We ran r2SCAN+D3(BJ) on a neutral In_i center in triclinic In5Ga3Se7S (No. 1) (supercell size: 32 atoms, reference: pure elements) (remark: doubtful) and found that its energy of formation is 1.50 eV.

When a neutral Ti_Sn center in hexagonal Ti4AlSnC2 (No. 187) (supercell size: 32 atoms, reference: pure elements) is calculated with OFR2 (remark: doubtful: it includes the strain energy of another functional's geometry), the energy of formation is 1.13 eV.

When a neutral H_i center in tetragonal ScHfPt6 (No. 123) (supercell size: 32 atoms, reference: pure elements) is calculated with HSE06 (remark: doubtful: it includes the strain energy of another functional's geometry), the energy of formation is 0.33 eV.

When a neutral Mg interstitial in SrMg8Zn4 (C2/m) (26-atom cell, from the pure elements) is calculated with r2SCAN (remark: doubtful), the energy of formation is 1.40 eV.

We ran OFR2 on a neutral Sn-on-Te antisite in HfSnS2Te2 (P-3m1) (24-atom cell, from the pure elements) (remark: doubtful: it includes the strain energy of another functional's geometry) and found that its energy of formation is 2.48 eV.

When a neutral O vacancy (site 1 of 2) in Zr8NO3 (C2/m) (36-atom cell, from the pure elements) is calculated with PBEsol, the energy of formation is 5.46 eV.

We ran HSE06 on a neutral V_Rh center (next to 3 Cu, 6 Rh and 5 Ti) in trigonal Ti2Rh3Cu (No. 164) (supercell size: 36 atoms, reference: pure elements) (remark: doubtful: it includes the strain energy of another functional's geometry) and found that its energy of formation is 2.56 eV.

When a neutral B_i center in monoclinic Ga3Al4BN8 (No. 8) (supercell size: 48 atoms, reference: pure elements) is calculated with BLYP (remark: doubtful: it includes the strain energy of another functional's geometry), the energy of formation is 4.12 eV.

We ran N12 on a neutral Sb_V center in monoclinic VSbO5 (No. 15) (supercell size: 28 atoms, reference: pure elements) (remark: doubtful: it includes the strain energy of another functional's geometry) and found that its energy of formation is 4.08 eV.

When a neutral As vacancy (next to 2 Ga and 2 In) in In3Ga3P4As2 (Pmm2) (24-atom cell, from the pure elements) is calculated with N12 (remark: doubtful: it includes the strain energy of another functional's geometry), the energy of formation is 2.52 eV.

When a neutral Ge_Ca center in cubic Ca3Ru4Ge4 (No. 217) (supercell size: 44 atoms, reference: pure elements) is calculated with MACE-MPA-0 (machine-learned potential), the energy of formation is 1.91 eV.

When a neutral Ti_Mo center (site 2 of 3) in orthorhombic TiMo3Te8 (No. 25) (supercell size: 24 atoms, reference: pure elements) is calculated with r2SCAN+rVV10+SOC (remark: doubtful: it includes the strain energy of another functional's geometry), the energy of formation is -0.68 eV.